First-principles data

DFT-r2SCAN predicts that Y₂PdGe₆ in Amm2 has an average Bader charge of Y of 1.68 e, an average Bader charge of Pd of -0.98 e and an average Bader charge of Ge of -0.40 e. DFT-r2SCAN gives Mn₂NiRh₅B₂ in P4/mbm an average Bader charge of Mn of 0.97 e, an average Bader charge of Ni of 0.14 e, an average Bader charge of Rh of -0.44 e and an average Bader charge of B of 0.05 e. DFT-r2SCAN predicts that chromium sesquiselenide in R3̄c has an average Bader charge of Cr of 1.26 e and an average Bader charge of Se of -0.84 e. DFT-r2SCAN gives Ba₃PdPt in C2/m an average Bader charge of Ba of 1.02 e, an average Bader charge of Pd of -1.40 e and an average Bader charge of Pt of -1.63 e. r2SCAN+U gives K₄CeAc₃O₈ in R3̄m an average Bader charge of K of 0.81 e, an average Bader charge of Ce of 2.04 e, an average Bader charge of Ac of 2.16 e and an average Bader charge of O of -1.47 e. DFT-r2SCAN predicts that UPt4Au in F-43m has an average Bader charge of U of 1.92 e, an average Bader charge of Pt of -0.41 e and an average Bader charge of Au of -0.27 e. DFT-r2SCAN gives BaSr₂Ga₂Si₂ in Immm an average Bader charge of Ba of 1.17 e, an average Bader charge of Sr of 1.34 e, an average Bader charge of Ga of -0.51 e and an average Bader charge of Si of -1.41 e. r2SCAN+U gives LiTlPuCl5 in C2/c an average Bader charge of Li of 0.91 e, an average Bader charge of Tl of 0.80 e, an average Bader charge of Pu of 2.08 e and an average Bader charge of Cl of -0.76 e. DFT-r2SCAN predicts that ZrRhGe2 in Pbam has an average Bader charge of Zr of 1.50 e, an average Bader charge of Rh of -0.73 e and an average Bader charge of Ge of -0.39 e. DFT-r2SCAN gives Ac(OH)2Cl in P21/m an average Bader charge of Ac of 2.35 e, an average Bader charge of O of -1.34 e, an average Bader charge of H of 0.57 e and an average Bader charge of Cl of -0.80 e. DFT-r2SCAN gives HfCrCo in Amm2 an average Bader charge of Hf of 1.27 e, an average Bader charge of Cr of -0.29 e and an average Bader charge of Co of -0.98 e. DFT-r2SCAN gives Ba₂Pd₆BAs in R3̄m an average Bader charge of Ba of 1.29 e, an average Bader charge of Pd of -0.36 e, an average Bader charge of B of 0.13 e and an average Bader charge of As of -0.55 e. DFT-r2SCAN gives LaEu₃Al₈ in R3m an average Bader charge of La of 1.10 e, an average Bader charge of Eu of 1.06 e and an average Bader charge of Al of -0.54 e. DFT-r2SCAN gives Cu3Sn in Cmcm an average Bader charge of Cu of -0.07 e and an average Bader charge of Sn of 0.22 e. r2SCAN+U predicts that Co₂(AsO₄)Cl in P2₁/m has an average Bader charge of Co of 1.41 e, an average Bader charge of As of 2.84 e, an average Bader charge of O of -1.25 e and an average Bader charge of Cl of -0.67 e. r2SCAN+U predicts that Ag₄Ni₃Sb₂O₁₀ in C2/m has an average Bader charge of Ag of 0.56 e, an average Bader charge of Ni of 1.33 e, an average Bader charge of Sb of 3.00 e and an average Bader charge of O of -1.22 e.